With HSE06, we obtain for Ba5CrN5(11-1) surface in C2/m, No. 12 (terminated by N over 2 Ba, from the bulk band edges) an ionization potential of 2.63 eV. With r2SCAN, we obtain for the (01-1) surface of Gd5Y11O24 in P1 (ending in O over GdO, O and Y2O, from the bulk band edges) an ionization potential of 5.07 eV. With HSE06, we obtain for the (001) surface of H-type La2Si2O7 in P-1 (ending in O over O and LaO2, from the bulk band edges) an ionization potential of 6.93 eV. Calculations on stannite Cu2S4SnZn(001) surface (terminated by half a plane of Cu over 2 S, from the bulk band edges) with HSE06 yield an ionization potential of 5.41 eV. Experiment gives Cu2S4SnZn (I-4) an ionisation energy of 5.28 eV (single crystal, XPS). Calculations on Yb2(C2O4)(HPO3)2·4H2O(010) surface in P-1, No. 2 (terminated by H over O, O, H, H and P, from the bulk band edges) with r2SCAN yield an ionization potential of 7.28 eV. Calculations on the (010) surface of La4As2O3S6 in Iba2 (ending in half a plane of O over LaS, from the bulk band edges) with HSE06 yield an ionization potential of 5.71 eV. Calculations on the (010) surface of Ca2ScGaTe5 in Cmc21 (ending in Te over Te, from the bulk band edges) with HSE06 yield an ionization potential of 5.73 eV. Calculations on CaCl2-type O2Pt(110) surface (terminated by O over O and 2 Pt, from the bulk band edges) with HSE06 yield an ionization potential of 8.54 eV. With HSE06, we obtain for H2O14PdS4(101) surface in P21/c, No. 14 (terminated by O (out of SO3) over H, SO (out of SO3), half a plane of O, half a plane of O, O, half a plane of O, 2 O (out of SO3), S, H, Pd, S, SO2 (out of SO3) and 2 O, from the bulk band edges) an ionization potential of 8.49 eV. With r2SCAN+U, we obtain for F4Mn(101) surface in I41/a, No. 88 (terminated by 2 F (out of 3 F) over F, F (out of 3 F) and Mn, from the bulk band edges) an ionization potential of 10.57 eV. With HSE06, we obtain for double perovskite CrMn2O6Sb(101) surface (terminated by O over O and O, from the bulk band edges) an ionization potential of 6.70 eV. Calculations on the (210) surface of rock-salt PbTe in Fm-3m (ending in PbTe over PbTe, from the bulk band edges) with HSE06 yield an ionization potential of 4.83 eV. As measured, PbTe (Fm-3m) has an ionisation energy of 4.9 eV (photoemission threshold). With HSE06, we obtain for As2BiO8Y(101) surface in I-4m2, No. 119 (terminated by Y over 2 O, from the bulk band edges) an ionization potential of 6.06 eV. Calculations on the (10-11) surface of RbLuS2 in R-3m (ending in half a plane of Rb over S, from the bulk band edges) with r2SCAN+rVV10 yield an ionization potential of 4.34 eV. With HSE06, we obtain for the (20-1) surface of NbCl4 in C2/m (ending in 3 Cl over Cl, from the bulk band edges) an ionization potential of 7.21 eV. Calculations on Cu2Na2S4Zr(20-1) surface in C2/m, No. 12 (terminated by Cu over Na, from the bulk band edges) with HSE06 yield an ionization potential of 4.45 eV. Calculations on Ba3O9WY2(01-11) surface in P-3m1, No. 164 (terminated by Y2WO6 over O, from the bulk band edges) with HSE06 yield an ionization potential of 5.53 eV. With HSE06, we obtain for GaMgO4V(101) surface in Imma, No. 74 (terminated by half a plane of O over MgV2, from the bulk band edges) an ionization potential of 6.39 eV. Calculations on the (100) surface of vlodavetsite (Ca2Al(SO4)2ClF2·4H2O) (terminated by O over O2H2, from the bulk band edges) with HSE06 yield an ionization potential of 8.56 eV. With HSE06, we obtain for Fe3O13P3Sr(001) surface in P21/m, No. 11 (terminated by O over O and P, from the bulk band edges) an ionization potential of 8.69 eV. With HSE06, we obtain for O8P2Rb2V(001) surface in P212121, No. 19 (terminated by O over O and O, from the bulk band edges) an ionization potential of 6.58 eV. With HSE06, we obtain for wolframite-type MgMoO4(010) surface (terminated by 2 O over Mg, from the bulk band edges) an ionization potential of 7.83 eV. Calculations on C4H10N2O10Zn(001) surface in C2/c, No. 15 (terminated by H over O and H, from the bulk band edges) with r2SCAN+rVV10 yield an ionization potential of 7.17 eV. Calculations on CuErS3Sr(001) surface in Cmcm, No. 63 (terminated by half a plane of SrCuS over S, from the bulk band edges) with r2SCAN (remark: 4f levels left out) yield an ionization potential of 4.83 eV.